DFT results

r²SCAN+rVV10 gives RuInGa2 [P-421m] a calculated density of 7.77 g/cm^3, an energy above the lowest-energy combination of other phases of 7 meV atom⁻¹ and a cohesion energy of 4.19 eV atom⁻¹.
r²SCAN+rVV10 predicts that RbBeP [Pnma] has a calculated density of 2.87 g/cm^3, an energy above the lowest-energy combination of other phases of -110 meV atom⁻¹ and a cohesion energy of 3.35 eV atom⁻¹.
In experiments on BeF2 (amorphous, glass), the density is 1.99 g/cm³. In experiments on BeF2 (cristobalite), the cohesive energy is 4.94 eV per atom. r2SCAN gives stishovite-type beryllium fluoride a calculated density of 3.46 g/cm^3 and a cohesion energy of 5.09 eV atom⁻¹.
Experiment gives CeC2 (I4/mmm) a density of 5.47 g/cm³. r2SCAN gives tetragonal cerium dicarbide (no spin) a calculated density of 6.10 g/cm^3, a cohesion energy of 6.68 eV atom⁻¹ and a DOS at the Fermi level of 1.128 per eV per atom.
Experimentally, PrB4 (P4/mbm) has a density of 5.66 g/cm³ (X-ray lattice parameters). r2SCAN gives praseodymium tetraboride [P4/mbm] a calculated density of 5.58 g/cm^3, an energy above the lowest-energy combination of other phases of -59 meV atom⁻¹ and a DOS at the Fermi level of 0.08 per eV per atom.
r2SCAN predicts that KFeOS [Cmcm] has a calculated density of 3.09 g/cm^3, an energy above the lowest-energy combination of other phases of -16 meV atom⁻¹ and a cohesion energy of 4.27 eV atom⁻¹.
r2SCAN gives Sc3CoGa2Al9 [P4/mmm] a calculated density of 3.88 g/cm^3, an energy above the lowest-energy combination of other phases of -1 meV atom⁻¹, a cohesion energy of 4.15 eV atom⁻¹ and a DOS at the Fermi level of 0.30 per eV per atom.
r2SCAN predicts that Li2MgThS4 [I-42m] has a calculated density of 4.19 g/cm^3, an energy above the lowest-energy combination of other phases of 132 meV atom⁻¹ and a cohesion energy of 4.55 eV atom⁻¹.
r2SCAN predicts that Zr3AsSe2 [P-6m2] has a calculated density of 6.89 g/cm^3, an energy above the lowest-energy combination of other phases of 45 meV atom⁻¹, a cohesion energy of 5.60 eV atom⁻¹ and a DOS at the Fermi level of 0.49 per eV per atom.
r²SCAN+rVV10 predicts that HgW2Te4 [R-3m] has a calculated density of 9.70 g/cm^3, an energy above the lowest-energy combination of other phases of 65 meV atom⁻¹ and a cohesion energy of 3.99 eV atom⁻¹.
r2SCAN predicts that MnSn2Sb3Te2 [R-3m] has a calculated density of 6.59 g/cm^3, an energy above the lowest-energy combination of other phases of 86 meV atom⁻¹, a cohesion energy of 2.86 eV atom⁻¹ and a DOS at the Fermi level of 0.33 per eV per atom.
Experiment gives Mg3As2 (Mn2O3 type, Ia-3) a density of 3.148 g/cm³. r²SCAN+rVV10 gives β-magnesium arsenide a calculated density of 3.52 g/cm^3, an energy above the lowest-energy combination of other phases of 20 meV atom⁻¹ and a cohesion energy of 3.07 eV atom⁻¹.
r2SCAN gives Ti4Ta3C4N3 [R-3m] a calculated density of 9.48 g/cm^3, an energy above the lowest-energy combination of other phases of 29 meV atom⁻¹, a cohesion energy of 7.51 eV atom⁻¹ and a DOS at the Fermi level of 0.36 per eV per atom.
r²SCAN+U gives Ni11V2O16 [Cm] a calculated density of 5.87 g/cm^3 and an energy above the lowest-energy combination of other phases of 61 meV atom⁻¹.
r2SCAN predicts that Sn4As3Se [R-3m] has a calculated density of 6.61 g/cm^3, a cohesion energy of 3.13 eV atom⁻¹ and a DOS at the Fermi level of 0.468 per eV per atom.
r2SCAN gives AuO [P42/mmc] a calculated density of 11.71 g/cm^3, an energy above the lowest-energy combination of other phases of 173 meV atom⁻¹, a cohesion energy of 3.08 eV atom⁻¹ and a DOS at the Fermi level of 0.34 per eV per atom.
r2SCAN gives Pb2GeTa4O13 [P21] a calculated density of 7.97 g/cm^3, an energy above the lowest-energy combination of other phases of 13 meV atom⁻¹ and a cohesion energy of 6.50 eV atom⁻¹.
Experimentally, SO2 (phase not stated) has a density of 1.928 g/cm³ (82 K). optB86b-vdW gives sulfur(IV) oxide [Aea2] a calculated density of 2.02 g/cm^3 and an energy above the lowest-energy combination of other phases of -86 meV atom⁻¹.
r2SCAN predicts that Cs2LuGaO4 [Cc] has a calculated density of 5.25 g/cm^3, an energy above the lowest-energy combination of other phases of 26 meV atom⁻¹ and a cohesion energy of 4.91 eV atom⁻¹.
r2SCAN gives Mn3ScO6 [P1] a calculated density of 4.87 g/cm^3, an energy above the lowest-energy combination of other phases of 76 meV atom⁻¹ and a cohesion energy of 5.53 eV atom⁻¹.
r2SCAN predicts that V2Ru4CuGe [P4/mmm] has a calculated density of 10.16 g/cm^3, an energy above the lowest-energy combination of other phases of 6 meV atom⁻¹, a cohesion energy of 5.59 eV atom⁻¹ and a DOS at the Fermi level of 0.55 per eV per atom.
r2SCAN predicts that ZnV4Se8 [F-43m] has a calculated density of 5.54 g/cm^3, an energy above the lowest-energy combination of other phases of -16 meV atom⁻¹ and a cohesion energy of 4.04 eV atom⁻¹.
In the lab, Ge3As2Te6 (trigonal, R-3m) shows a density of 6.29 g/cm³ (X-ray density). rev-vdW-DF2 gives Ge3As2Te6 [C2/m] a calculated density of 6.20 g/cm^3 and an energy above the lowest-energy combination of other phases of 7 meV atom⁻¹.
r2SCAN predicts that K3BaYZrSb4 [P1] has a calculated density of 3.68 g/cm^3, an energy above the lowest-energy combination of other phases of 92 meV atom⁻¹ and a cohesion energy of 3.31 eV atom⁻¹.